Simulation summary

| Formula | System | Functional | Remark | log10 of the relative uptake rate on W(110) versus Si3N4 at 150 °C | log10 of the relative uptake rate on W(110) versus Si3N4 at 250 °C | log10 of the relative uptake rate on W(110) versus Si3N4 at 350 °C |
|---|---|---|---|---|---|---|
| bare W(110) versus amorphous Si3N4 with 4.3 NH2 and 4.3 NH per nm² | initial uptake of tetrakis(dimethylamido)hafnium after the inhibitor thiophene (100 Pa; a full layer wherever it stays), precursor at 10 Pa | transition-state theory on rev-vdW-DF2//r²SCAN+rVV10 (no better than guessing on published processes) | this method missed its lab check on sticking probabilities; first steps on ideal surfaces, not a film's selectivity; one patch of a glass that a learned potential made; the slab has a lower form; this approach missed its lab check on selectivity; uptake on W(110) is rough | -8.4 | -6.8 | -5.7 |